At the r2SCAN on r2SCAN+rVV10 geometries level, a free-standing (110) slab of polar orthorhombic (Pca21) HfO$_2$ with 7 cation layers (bulk P ∥ c, clean slab) (remark: not checked against measurements) shows a surface energy (mean of both faces) of 1.90 J m⁻², an energy with respect to the bulk monoclinic (P21/c) phase of 680.8 meV per cation, a bulk energy of the parent phase with respect to monoclinic P21/c bulk of 61.7 meV per cation and an absolute electrostatic potential energy difference between the vacuum regions on either side of the slab of 0.13 eV.
According to r2SCAN+rVV10, a free-standing (11-20) film of 14 cation layers cut from wurtzite (P63mc) ZnO (bare) (remark: not checked against measurements) has a surface energy (mean of both faces) of 1.35 J m⁻², a relative energy (bulk P63mc wurtzite taken as zero) of 174.9 meV per cation and an absolute electrostatic potential energy difference between the vacuum regions on either side of the slab of 0.01 eV.
According to r2SCAN on r2SCAN+rVV10 geometries, a free-standing (010) film of 6 cation layers cut from monoclinic (P21/c) Hf0.5Zr0.5O2 (Hf and Zr in alternate planes, with 2 HF taken up on each face per 27 Å² cell) (remark: not checked against measurements) has a surface energy (mean of both faces, relative to the crystal and free HF at 0 K) of -0.95 J m⁻², a relative energy ΔE taking the bulk m-phase (P21/c) and isolated HF at 0 K as zero of -262.1 meV per cation and a ΔE per adsorbed HF with respect to the clean film (negative when adsorption is favored) of -2.000 eV.
According to PBEsol on r2SCAN+rVV10 geometries, a free-standing (100) film of 6 cation layers cut from antipolar orthorhombic (Pbca) ZrO2 (indexed on a 10.1 × 5.3 × 5.1 Å cell, with 2 H2O taken up on each face per 27 Å² cell) (remark: the same calculation in r2SCAN+rVV10 missed its lab check) has a surface energy (mean of both faces, relative to the crystal and free H2O at 0 K) of -0.15 J m⁻² and a ΔE per adsorbed H$_2$O with respect to the clean film (negative when adsorption is favored) of -1.564 eV.
According to PBEsol on r2SCAN+rVV10 geometries, a substrate-free film of 4 cation layers cut parallel to (100) from crystalline TiO$_2$ of the α-PbO$_2$ structure type (Pbcn) (indices in the a, b, c = 4.5, 5.5, 4.9 Å setting, adsorbate-free) (remark: not checked against measurements) has a surface energy (mean of both faces) of 1.29 J m⁻² and an absolute electrostatic potential energy difference between the vacuum regions on either side of the slab of 0.00 eV.
According to HSE06 on r2SCAN+rVV10 geometries, a free-standing (110) film of 5 cation layers cut from zinc blende (F-43m) GaN (indexed on a 4.5 × 4.5 × 4.5 Å cell, bare) (remark: not checked against measurements) has a surface energy (mean of both faces) of 1.94 J m⁻², a relative energy (bulk P63mc wurtzite taken as zero) of 710.9 meV per cation, an energy of the crystal that it was cut from relative to the bulk wurtzite (P63mc) phase of 18.1 meV per cation and an absolute electrostatic potential energy difference between the vacuum regions on either side of the slab of 0.00 eV.
At the optB88-vdW//rev-vdW-DF2 level, the orthorhombic hafnium monosilicide(111) surface (Pnma) (outer planes as cut: Si/Hf/Si/Si at depths of 0.0/0.1/0.8/1.2 Å, axes: 6.9 × 3.8 × 5.2 Å) (remark: not checked against measurements) shows a surface energy (at mid-range chemical potentials) of 2.22 J m⁻².
According to rev-vdW-DF2, the tetragonal zirconium trialuminide(112) surface (I4/mmm) (outer planes as cut: Al2/Zr/Al/Al2 at depths of 0.0/0.6/0.7/1.3 Å, axes: 4.0 × 4.0 × 17.3 Å) (remark: not checked against measurements) has a surface energy (at mid-range chemical potentials) of 1.49 J m⁻², a surface energy (Al-poor limit) of 1.54 J m⁻² and a surface energy (Al-rich limit) of 1.43 J m⁻².
According to r2SCAN+rVV10 on rescaled PBEsol geometries, the (11-26) surface of Ru (P63/mmc) (unreconstructed, vicinal to (0001)) (remark: not checked against measurements; run without spin, though a magnetic state lies lower) has a surface energy of 3.76 J m⁻².
At the rev-vdW-DF2 level, the hexagonal palladium silicide(10-10) surface (P-62m) (outer planes as cut: Pd/Pd/Si/Pd at depths of 0.0/1.2/1.5/1.9 Å) (remark: not checked against measurements) shows a surface energy (at mid-range chemical potentials) of 1.92 J m⁻², a surface energy (Si-poor limit) of 1.70 J m⁻² and a surface energy (Si-rich limit) of 2.15 J m⁻².
At the RPBE on rescaled PBEsol geometries level, the (2 2 -1) surface of MoSi2 (C11b structure, unreconstructed, vicinal to (110), lowest-energy edge termination in PBEsol at midway chemical potentials, whose least coordinated atom is Si with 5 neighbours, with 1 more Si atom per period than the crystal and its terraces would have) (remark: not checked against measurements) shows a surface energy (chemical potentials midway between the pure elements' limits) of 2.04 J m⁻².
According to r2SCAN+rVV10//rev-vdW-DF2, the (211) surface of CuAl2 (I4/mcm) (outer planes as cut: Al/Al/Al/Al at depths of 0.0/0.3/0.4/0.7 Å, axes: 6.0 × 6.0 × 4.9 Å) (remark: not checked against measurements; in this method the crystal is unstable against its neighbouring phases) has a surface energy (at mid-range chemical potentials) of 1.28 J m⁻².
According to HSE06 on r2SCAN+rVV10 geometries, a free-standing (100)-cut membrane of rutile-structured SnO$_2$ (P42/mnm) comprising 6 cationic layers (bare slab subjected to a biaxial strain of -2%) (remark: not checked against measurements) has a surface energy (mean of both faces, relative to the equally strained crystal) of 1.29 J m⁻², an energy relative to the bulk rutile (P42/mnm) phase without strain of 416.1 meV per cation, an energy of the equally strained crystal that it was cut from relative to the bulk rutile (P42/mnm) phase without strain of 23.8 meV per cation and an absolute electrostatic potential energy difference between the vacuum regions on either side of the slab of 0.00 eV.
At the r2SCAN+rVV10//rev-vdW-DF2 level, the (102) surface of Rh2Si (Pnma) (outer planes as cut: Si/Rh/Rh/Rh at depths of 0.0/0.2/0.7/1.1 Å, axes: 5.5 × 3.9 × 7.4 Å) (remark: not checked against measurements) shows a surface energy (at mid-range chemical potentials) of 3.02 J m⁻².
According to r2SCAN+rVV10//rev-vdW-DF2, the cubic nickel monoaluminide(111) surface (Pm-3m) (outer planes as cut: Al/Ni/Al/Ni at depths of 0.0/0.8/1.7/2.5 Å) (remark: not checked against measurements) has a surface energy (at mid-range chemical potentials) of 2.29 J m⁻².
At the RPBE//rev-vdW-DF2 level, the orthorhombic dinickel silicide(011) surface (Pnma) (outer planes as cut: Ni2/Ni2/Si2/Si2 at depths of 0.0/0.9/1.0/1.9 Å, axes: 5.0 × 3.7 × 7.0 Å) (remark: not checked against measurements) shows a surface energy of 1.91 J m⁻².
At the DFT (PBEsol) level, the cubic copper(401) surface (Fm-3m) (vicinal to (100), no surface reconstruction) (remark: not checked against measurements) shows a surface energy of 1.93 J m⁻². Measurements on Cu (Fm-3m) find a mean surface energy of 1.75 J/m² (in ultra high vacuum or helium).
At the rev-vdW-DF2 level, the cubic ruthenium monosilicide(111) surface (Pm-3m) (outer planes as cut: Si/Ru/Si/Ru at depths of 0.0/0.8/1.7/2.5 Å) (remark: not checked against measurements) shows a surface energy (at mid-range chemical potentials) of 2.09 J m⁻², a surface energy (Si-poor limit) of 2.25 J m⁻² and a surface energy (Si-rich limit) of 1.94 J m⁻².